Simulation summary

Formula	Space group	Case	Theory	Result
Bi2 Cd1 O4	I4/mmm	-	r²SCAN	density 8.25 g/cm³; energy above competing phases 101 meV/atom; cohesive energy 3.58 eV/atom
(0001) Ag1 Sb2 Sc3 Te2 surface	R3m	-	r²SCAN	surface energy 0.34 J/m²
Ni9Be2Ge4	I-42m	-	r²SCAN	computed band gap 0.00 eV
Al2 Te4 V1	Cmmm	-	r2SCAN+rVV10	density 5.09 g/cm³; energy above competing phases 48 meV/atom; cohesive energy 3.71 eV/atom
LaAlTeO6	P-31c	-	HSE06	computed least direct gap 5.86 eV; computed band gap with spin-orbit coupling 5.67 eV
(101) P4 Ta3 V1 surface	Pmm2	-	r²SCAN	surface energy 2.47 J/m²
Pd6 Si1 Sr2	Fm-3m	-	a learned potential, on a structure that the potential relaxed and DFT didn't	volume by a learned potential, on a structure that it relaxed and DFT didn't 18.09 Å³ per atom; formation energy by a learned potential, on a structure that it relaxed and DFT didn't -0.686 eV per atom; energy above rivals by a learned potential, on a structure that it relaxed and DFT didn't 12 meV per atom
TaCd6Al2	I4/mmm	(001) surface	r²SCAN	surface energy 0.49 J/m²
B₆As (boron subarsenide)	R-3m	Hᵢ	r2SCAN+rVV10, against HSE06's band edges	defect's donor level, below the conduction-band bottom 0.64 eV; defect's acceptor level, above the valence-band top 2.76 eV; defect's deepest level, from the nearer band edge 0.64 eV; formation energy of interstitial H⁺ at the valence-band top 0.14 eV
(111) Cs3 Sb1 Se3 surface	P2₁3	-	r2SCAN+rVV10	surface energy 0.27 J/m²
As4 Ni3 O8	P-42₁c	-	r2SCAN+U	shear modulus 58 GPa; Young's modulus 147 GPa
TaOI3	P63/mcm	-	r2SCAN+rVV10	net magnetic moment 0.00 μB per atom
Bi1 Ni2 O6	P-31m	-	r2SCANh	volume 10.4 Å³ per atom
Gd2 Hf1 Mg1 O8 Rb4	Cmcm	-	r2SCAN+rVV10	formation energy -2.80 eV per atom
Hf1 O6 Pb2	Pbcn	-	r2SCAN+rVV10	density 9.74 g/cm³; energy above competing phases 19 meV/atom; cohesive energy 5.29 eV/atom
Mo5 O18 Sm6 W1	P2₁	-	r2SCAN+U	bulk modulus 188 GPa